compound, system, functional, net Bader charge of the ruthenium atom in the ground state [e], "final-state Bader charge of Ru, including the core-hole charge [e]"
Ru(0001) (clean surface), "surface Ru atom (bonded to 9 Ru, and to N of the adsorbate; 0.1 Å above the adsorbate-free surface's top heavy atom) beside intact adsorbed SiMe3(NEt2), surface coverage 0.99 nm⁻²", r2SCAN on r2SCAN+rVV10 geometries, 0.05, -0.21
bare (110) face of RuAl, "surface Ru atom (bonded to 6 Al and 4 Ru, and to C and O of the adsorbate; 0.2 Å above the adsorbate-free surface's top heavy atom) beside intact adsorbed CO2, surface coverage 1.00 nm⁻²", r2SCAN on r2SCAN+rVV10 geometries, -1.33, -1.25